First-principles data

| Formula | Symmetry | Case | Method | Remark | Result |
|---|---|---|---|---|---|
| BaCaSb | P4/nmm | - | r2SCAN | - | volume per atom 37.3 Å³ per atom |
| MgCd₃Se₃S | R3m, #160 | - | MACE-MPA-0 (machine-learned potential) | - | volume per atom 28.4 Å³ per atom |
| NbZrTa2Si2 | I4mm | - | HSE06 | - | density of states within about 0.2 eV of the Fermi energy 0.283 states/eV per atom; Hill shear modulus 86.87 GPa; aggregate Young's modulus Y (VRH) 225.1 GPa; elastic tensor component C11 247.4 GPa; elastic tensor component C12 190.0 GPa; elastic tensor component C13 99.46 GPa |
| NaBeSb | P6₃/mmc, #194 | - | PBEsol | - | computed energy band gap 0.86 eV |
| AlPOS3 | P1 | - | TASK | doubtful | hole effective mass (harmonic mean over directions) 1.660 m_e |
| VPdAl2 | P4/mmm | - | PBEsol | - | formation energy -0.48 eV/atom |
| NbPb₂CGe₂ | I4̄m2, #119 | - | PBEsol | without LO-TO splitting | highest phonon wavenumber at q = 0 (without LO–TO splitting) 519 cm^-1 |
| MgHfN₂ | R3̄m, #166 | -1.5% uniaxial strain along [0001] | OFR2 | - | volume per atom 10.9 Å³ per atom |